Calculated properties

With RPBE//r2SCAN+rVV10, we obtain for the reaction SiH2Cl2(g) → SiH2Cl* + Cl* (dissociative adsorption) at the two atoms of one dimer (bare Si and bare Si) on Si(001)-(2×1):H surface, apart from the reacting sites (surface supercell of 2.36 nm²) (remark: not checked against measurements) an E_ads of the unreacted molecule (negative = bound) of 0.12 eV and a reaction energy relative to the separated reactants of -1.67 eV.
With HSE06-D3(BJ)//r2SCAN+rVV10, we obtain for the reaction O-H* + SiMe3Cl → O-SiMe3* + HCl (first ligand exchange) on amorphous SiO2 surface with an OH density of 4.1 nm⁻² (surface supercell of 1.45 nm²) (remark: not checked against measurements; one patch of a glass that a learned potential made; the reference surface relaxed to a lower form) an E_ads of the unreacted molecule (negative = bound) of -0.96 eV, an E(separated products) − E(separated reactants) of -0.29 eV, a reaction energy from separated reactants to separated products, best site found of -0.37 eV, an E(adsorbed products) − E(separated reactants), before desorption of -0.59 eV and a desorption energy E_des (gaseous product) of 0.30 eV.